Calculated properties

compound & symmetry & system & theory & remark & result \\
\hline
Ca4MgSe5 & R-3m & - & PBEsol & - & m$_h$* (harmonic average over directions) 0.416 m₀ \\
Sr2ZnWO6 & I4/m & - & r2SCAN & - & lattice constant a 5.587 Å; c lattice constant 8.053 Å; mass per unit volume 6.877 g/cm³; nearest-neighbor distance averaged over all atoms 2.075 Å \\
Hg$_5$S$_8$Zn$_3$ & Pm, No. 6 & on the lattice of Zn3Cd5S8 & mBJ & - & computed lowest direct bandgap 1.420 eV \\
Al$_3$In$_3$N$_3$P$_2$Sb & Pmm2, No. 25 & +0.5% biaxial strain in the (100) plane & HSE06 & - & D(E) averaged from about 0.4 eV below to about 0.4 eV above E$_F$ 0.160 states/eV per atom \\
Ni$_5$Ti & F$\bar{4}$3m, No. 216 & - & HSE06 & - & computed E$_g$ 0.00 eV \\
Ca$_2$HfIr$_4$Nb$_3$ & C222, No. 21 & - & LDA & doubtful: it includes the strain energy of another functional's geometry & formation energy per atom -0.50 eV per atom \\
CuF$_6$Sr$_2$ & Cmce, No. 64 & - & PBEsol & - & formation energy per atom -3.12 eV per atom \\
Fe$_2$Ni$_3$Pt$_2$ & Cmmm, No. 65 & - & PBEsol & - & mean atomic volume 12.2 Å3/atom \\
Br$_4$PbTl$_2$ & C2/m, No. 12 & - & mBEEF & - & average electron effective mass 0.35 m₀ \\
Al$_2$Cu$_3$Ta & P6$_3$/mmc, No. 194 & - & PBEsol & - & mean atomic volume 13.5 Å3/atom \\
LaMn$_2$NSi & Cmcm, No. 63 & -0.75% uniaxial strain along [100] & HSE06 & - & maximum spin magnetic moment on a single atom 3.908 μ_B \\
AsCu$_3$Se$_4$ & Pmn2$_1$, No. 31 & - & PBEsol & - & D(E) averaged from about 0.4 eV below to about 0.4 eV above E$_F$ 0.385 states/eV per atom \\
AlCo$_6$Sn$_5$ & Cmmm, No. 65 & +1.2% biaxial strain in the (010) plane & PBEsol & - & magnetic moment 0.32 μB/atom \\
Co$_7$Cr & P4/mmm, No. 123 & +3% biaxial strain in the (001) plane & r2SCAN & doubtful & mean atomic volume 11.4 Å3/atom \\
Ge$_3$Zn$_2$ & C2/m, No. 12 & - & PET-OMat-S (machine-learned potential) & - & lowest Γ-point phonon frequency excluding acoustic modes (imaginary reported as negative) 46.02 cm-1 \\
C6N4 & P21/c & at 6 GPa & HSE06+D3 & - & computed lowest direct bandgap 2.615 eV \\